Compound; Space group; System; Theory; Remark; Formation enthalpy [eV atom⁻¹]
MgY4ScIr2; R-3m; -; optB88-vdW; doubtful: it includes the strain energy of another functional's geometry; -0.40
Ga2Sb3P3As2; Imm2; -; PET-MAD-S 1.6 (machine-learned potential); -; -0.05
BiAlO3; R3m; -; PBEsol; -; -2.14
Sc2YN3; P-3m1; -; PET-OMat-S (machine-learned potential); -; -1.86
VWSe2Te2; P3m1; -; PBE+D3(BJ); -; -0.40
Ni2Cu5; R-3m; -; LDA; -; -0.01
ordered In0.5Ga0.5S; P4/mmm; -; SCAN; -; -0.44
TmCr6Sn6; Cmmm; -; PBE; -; 0.06
CuAu-ordered Ga0.5Al0.5N; -; -; PBEsol; -; -1.06
AgAlW2O8; P2/c; -; PBEsol; -; -2.12
NbPbC2; P-3m1; -; r2SCAN; doubtful: it includes the strain energy of another functional's geometry; 0.63
Ge2Au2Te5; P-3m1; P-3m1 order with 14% unlike pairs; rVV10; -; -0.06
Ti3Cu; Pm-3n; -; rVV10; -; -0.05
Zr6AgGa2; P-62m; -; PBE; -; -0.26
Pd3Ag3Sn2; Pmm2; -; LDA; -; -0.27
YCuOTe; P3m1; -; PBE; -; -1.55